Simulation summary

compound, system, functional, remark, "core-level C 1s binding energy (from the vacuum level of the adsorbate-free surface, calibrated to one measured line) [eV]"
"dried a-SiO₂ with strained, exposed Si atoms and 1.4 free OH groups per nm²", "C atom (in C2H5O; bonded to 2 H, O and C) of reacted Si(OEt)4 (split into C6H15O3Si (on O) and C2H5O (on Si)), surface coverage 0.69 nm⁻²", PBEsol ΔSCF on r2SCAN+rVV10 geometries, "its lab check passed, but had no case like this; one small patch, and a learned potential made the glass; the surface is metastable, as it has a lower form; other products may be lower", 292.16